| Formula | Case | Method | Remark | ⁷¹Ga C_Q [MHz] |
|---|---|---|---|---|
| amorphous-phase InGaZnO$_{4}$ | Ga atom (bonded to 4 O; 3.24 Å from the defect) at an O vacancy holding one H (charge -1; as H on metal; the missing O was bonded to 2 In, 1 Ga and 1 Zn; nearest metals In at 1.6 Å, In at 2.0 Å, Zn at 2.2 Å, Ga at 3.3 Å and Ga at 3.4 Å) | HSE06 on r2SCAN geometries | such values missed their lab check; a learned potential made the glass; metals trap two of the electrons, and in HSE06 such forms are almost never as stable as charge +1 | 26.0 |